{"formula": "low-density a-InGaZnO4 model with ρ = 5.53 g·cm⁻³", "case": "In atom (neighbours O at 2.07, 2.08, 2.16 and 2.17 Å; nearest metal Zn at 3.09 Å; 1.92 Å from the defect) at an O vacancy (charge +1; the missing O was bonded to 2 In and 1 Ga; nearest metals Ga at 1.9 Å, In at 1.9 Å, In at 2.5 Å, Zn at 3.2 Å and In at 3.5 Å)", "xc": "HSE06 on r2SCAN geometries", "remark": "a learned potential made the glass; this form is never the stable one in HSE06", "Ns↑ − Ns↓ in the atom's PAW sphere [electrons]": 0.037, "α minus β p-electron population in the atom's PAW sphere [electrons]": 0.047, "d-orbital spin population in the atom's PAW sphere [electrons]": 0.014}